* SiI3* → SiI2* + I* on the Si-terminated tetragonal MoSi2(112) surface: harmonic transition-state theory on optB88-vdW//rev-vdW-DF2 (remark: the same calculation in rev-vdW-DF2 missed its lab check on barriers; a pose with a barely broken bond is lower) log10 of the reverse reaction rate per site in s⁻¹ at unit coverages and 300 °C 6.8
* the reaction CH3CH2CH2CH3* → CH3CH2CH2CH2* + H* on Ru(10-15): harmonic transition-state theory on RPBE//rev-vdW-DF2 log10 of the reverse reaction rate per site in s⁻¹ at unit coverages and 300 °C 4.8, base-10 logarithm of the reactive sticking coefficient at 300 °C -10.6
* SiI2N(CH3)2(ads) → N(CH3)2(ads) + SiI2(ads) on C49-TiSi2(021) (Si termination, a < c < b): harmonic transition-state theory on RPBE//rev-vdW-DF2 (remark: an adsorbate has partly split; the saddle has no imaginary mode on a rigid slab; further bonds break past the saddle) log10 of the reverse reaction rate per site in s⁻¹ at unit coverages and 300 °C 7.1
* HF* dissociation into F* and H* on O-covered Mo(110) (10.7 O atoms nm⁻²), 1.12 nm² cell: harmonic transition-state theory on RPBE//rev-vdW-DF2 (remark: the layer rearranges into a lower form than its reference; the layer has a lower arrangement that the search missed) log10 of the reverse reaction rate per site in s⁻¹ at unit coverages and 300 °C -1.9
* dissociation step *Zn(C2H5)2F → *Zn(C2H5)F + *C2H5 on the (111) facet of Rh: harmonic transition-state theory on RPBE//rev-vdW-DF2 (remark: no saddle, as the path falls straight to the products; a reactant or product has no intact minimum; further bonds break past the saddle) log10 of the reverse reaction rate per site in s⁻¹ at unit coverages and 300 °C 3.7
* elementary step Ti(CH3C(CH2)CH3)F3* → TiF3* + CH3C(CH2)CH3* over γ-TiAl(110) with Al termination: harmonic transition-state theory on r2SCAN+rVV10//rev-vdW-DF2 (remark: the same calculation in rev-vdW-DF2 missed its lab check on barriers; the energy of spin polarization is rev-vdW-DF2's; the slab's lower magnetic state isn't used) log10 of the reverse reaction rate per site in s⁻¹ at unit coverages and 300 °C 6.3